With LDA, we obtain for rhombohedral MnCo4Te6 in R-3 (remark: not the ground state) a net magnetic moment μ of 0.3 μ_B/atom. With TM, we obtain for tetragonal Hf2Pt2Co2ZnGa in P-4m2 (uniaxially strained by +2.25% along [110]) a net magnetic moment μ of 0.4 μ_B/atom. Calculations on orthorhombic Fe2PtPd3Rh2 in Pmmm with r2SCAN yield a net magnetic moment μ of 1.2 μ_B/atom. With HSE06, we obtain for monoclinic Na6CrFeSi2C2O14 in Pm (+0.75% shear, axes [010] and [100]) (remark: not the ground state) a net magnetic moment μ of 0.3 μ_B/atom. With rVV10+U, we obtain for trigonal LaMnSbO6 in P312 (-2% (0001) biaxial strain) a net magnetic moment μ of 0.3 μ_B/atom. With WC, we obtain for tetragonal CrPd2Ag in P4/mmm (at 16 GPa) a net magnetic moment μ of 0.8 μ_B/atom. Calculations on rhombohedral CoCu3Al3 in R3m with r2SCAN yield a net magnetic moment μ of 0.2 μ_B/atom. Calculations on tetragonal CeLi2In in P4/mmm (P4/mmm configuration, 67% heteroatomic pairs) with MS-PBEl yield a net magnetic moment μ of 0.3 μ_B/atom. With r2SCAN, we obtain for FeMn2Ni in P2/m (on the lattice of FePd2Ni) a net magnetic moment μ of 2.8 μ_B/atom. With PBEsol, we obtain for orthorhombic WV3O8 in Cmmm a net magnetic moment μ of 0.4 μ_B/atom. With PBEsol, we obtain for rhombohedral FeCo in R-3m (fixed FePt cell) a net magnetic moment μ of 2.2 μ_B/atom. Experimentally, unstrained FeCo (Pm-3m) has a saturation moment per atom of 2.4 μB (nearly complete atomic order). Calculations on AlB2-type chromium diboride in P6/mmm with PBEsol yield a net magnetic moment μ of 0.2 μ_B/atom.